Simulation summary

Crystal	System	Functional	Distance from the Ta atom to its nearest neighbour, O (charge +1) [Å]	Displacement of the Ta atom from the lattice site (charge +1) [Å]	Distance from the Ta atom to its nearest neighbour, O (charge 0) [Å]	Displacement of the Ta atom from the lattice site (charge 0) [Å]	Distance from the Ta atom to its nearest neighbour, O (charge -2) [Å]	Displacement of the Ta atom from the lattice site (charge -2) [Å]
zircon-type ZrSiO4	Ta(Si)	DFT-HSE06	1.81	0.00	1.86	0.00	1.89	0.43